First-principles data

r²SCAN+rVV10 predicts that an O atom (bonded to H and C, and to Hf of the surface; donating an H bond to O) of intact adsorbed MeOH on clean amorphous HfO2 (adsorbate coverage of 0.84 per nm²) (remark: one small patch, and a learned potential made the glass; at best metastable, as a reacted form is lower) has a bond length O-H of 1.01 Å, a bond length O-C of 1.44 Å, a bond length O-Hf (to the surface) of 2.20 Å, a hydrogen-bond length from H to its acceptor (donated to O) of 1.71 Å and a height above the adsorbate-free surface's top heavy atom of 0.1 Å.
r²SCAN+rVV10 predicts that an O atom (in C5H2F5O2; bonded to H and C, and to Al of the surface; donating an H bond to O) of reacted hexafluoroacetylacetone (enol) (split into C5H2F5O2 (on Al and N) and F (on Al)) on bare (10-10) face of AlN (adsorbate coverage of 1.08 per nm²) (remark: other products may be lower) has a bond length O-H of 1.01 Å, a bond length O-C of 1.42 Å, a bond length O-Al (to the surface) of 1.93 Å, a hydrogen-bond length from H to its acceptor (donated to O) of 1.66 Å and a height above the adsorbate-free surface's top heavy atom of 1.8 Å.
r²SCAN+rVV10 gives a surface O atom (bonded to H and Zn, and to Ga of the adsorbate; 0.4 Å above the adsorbate-free surface's top heavy atom) beside the adsorbed product of the step O-H* + O-GaMe2* → (O)2GaMe* + CH4 (earlier: GaMe3 binds at O-H and loses Me as CH4) on hydroxylated wurtzite ZnO(0001), with 5.6 bridging OH per nm² (coverage 0.92 per nm²) (remark: the slab has an unscreened polarization field; the product may have lower forms) a bond length O-H of 0.96 Å, a bond length O-Zn of 2.17 Å and a bond length O-Ga (to the adsorbate) of 1.97 Å.
r²SCAN+rVV10 predicts that an O atom (in C4H12NO3Si; bonded to H and O; donating an H bond to O) of the adsorbed product of the step O-SiH2(NEt2)* + O3 → O-SiH(NEt2)(OOOH)* (earlier: SiH2(NEt2)2 binds at O-H and loses NEt2 as HNEt2) on silanol-terminated SiO2 (α-cristobalite, (101) face) with 4.9 single ≡Si–OH sites per nm² (adsorbate coverage of 0.61 per nm²) (remark: the product may have lower forms) has a bond length O-H of 0.98 Å, a bond length O-O of 1.40 Å, a hydrogen-bond length from H to its acceptor (donated to O) of 2.01 Å and a height above the adsorbate-free surface's top heavy atom of 0.5 Å.
r²SCAN+rVV10 predicts that an O atom (in Cl3HOW; bonded to H and W; accepting an H bond from O) of the adsorbed product of the step O-WCl4* + H2O → O-WCl3(OH)* + HCl (earlier: WCl5 binds at O-H and loses Cl as HCl) on hydroxylated α-Al2O3(0001) surface with 15.3 bridging OH groups per nm² (adsorbate coverage of 0.73 per nm²) (remark: the product may have lower forms) has a bond length O-H of 0.97 Å, a bond length O-W of 1.91 Å, a hydrogen-bond length from H to its acceptor (accepted from O) of 2.01 Å and a height above the adsorbate-free surface's top heavy atom of 2.3 Å.
r²SCAN+rVV10 gives a surface O atom (bonded to H and 3 In; 0.8 Å below the adsorbate-free surface's top heavy atom) beside reacted HCOOH (split into CHO2 (on In) and H (on O)) on fluorinated bixbyite In2O3(111), with 3.4 bridging F per nm² (coverage 0.56 per nm²) (remark: other products may be lower) a bond length O-H of 0.97 Å, a shortest bond length O-In of 2.23 Å and a longest bond length O-In of 2.32 Å.